First-principles data

Compound	Space group	System	Method	Remark	ω_max(Γ) [cm^-1]
rhombohedral Li4RaSb2	#166	(0001) biaxial strain, ε∥ = +1%, ε⊥ = 0	DFT-HSE06	without LO-TO splitting	347
tetragonal AgF4Sc	#123	-	SevenNet-0 (machine-learned potential)	without LO-TO splitting	439